Calculated properties

* SiF₂(CH₃)₂* → SiF₂CH₃* + CH₃* on Ru(0001): RPBE//rev-vdW-DF2 TS energy vs. gas-phase reactant 1.73 eV
* the reaction SiBr2I2* → SiBrI2* + Br* on Si-terminated tetragonal MoSi2(112): r²SCAN+rVV10//rev-vdW-DF2 (remark: the same calculation in rev-vdW-DF2 missed its lab check; the barrier may be far too high, as the path may not begin at the reactant's lowest pose; the saddle is mainly another motion than the bond's breaking) TS energy vs. gas-phase reactant -0.32 eV
* elementary step Rh(CH₂CHCH₂)₃* → Rh(CH₂CHCH₂)₂* + CH₂CHCH₂* on Rh(111) at an O precoverage of 10.2 nm⁻², 1.57 nm² cell: r²SCAN+rVV10//rev-vdW-DF2 (remark: the same calculation in rev-vdW-DF2 missed its lab check on clean surfaces' barriers; the path may rise further; any barrier to entering the layer is left out; only an estimate, as no saddle converged; the slab's lower magnetic state isn't used) TS energy vs. gas-phase reactant -1.67 eV
* splitting of adsorbed CO into adsorbed carbon and oxygen atoms on the (110) surface of molybdenum already carrying 10.7 oxygen atoms per square nanometer, 1.12 nm² cell: r²SCAN+rVV10//rev-vdW-DF2 (remark: the same calculation in rev-vdW-DF2 missed its lab check on clean surfaces' barriers; the layer has a lower arrangement that the search missed; the layer rearranges into a higher form than its reference, and a lower one may exist; any barrier to entering the layer is left out) TS energy vs. gas-phase reactant -0.69 eV
* reaction Ir(acac)3* → Ir(CH3C(O)CC(CH3)O)(acac)2* + H* on Ir(111) precovered with 1.9 acac per nm², 1.61 nm² cell, acac: acetylacetonate: RPBE//rev-vdW-DF2 (remark: the barrier may be too high, as the path starts above the reactants' lowest state; any barrier to entering the layer is left out) TS energy vs. gas-phase reactant 4.95 eV
* reaction Cu(acac)2* → Cu(CH3C(O)CHC(CH2)O)(acac)* + H* on Al-terminated θ-CuAl2(001) precovered with 1.6 acac per nm², 1.83 nm² cell, acac: acetylacetonate: optB88-vdW//rev-vdW-DF2 (remark: the same calculation in rev-vdW-DF2 missed its lab check on clean surfaces' barriers; the surface itself rearranges; the layer rearranges into a higher form than its reference, and a lower one may exist) TS energy vs. gas-phase reactant -3.48 eV, ΔE_a,app (covered − clean), with gas-phase reference states 0.31 eV
* reaction Co(iPr-amd)2* → Co(CH3CH(CH3)NC(CH2)NCH(CH3)CH3)(iPr-amd)* + H* on Si-terminated CoSi2(111), iPr-amd: N,N'-diisopropylacetamidinate: RPBE//rev-vdW-DF2 (remark: may be bound too weakly, as this method favours another spin) TS energy vs. gas-phase reactant 1.91 eV
* reaction Al(C2H5)2(acac)* → Al(C2H5)(acac)* + C2H5* on Al/Ir-terminated IrAl(110), acac: acetylacetonate: RPBE//rev-vdW-DF2 TS energy vs. gas-phase reactant 1.00 eV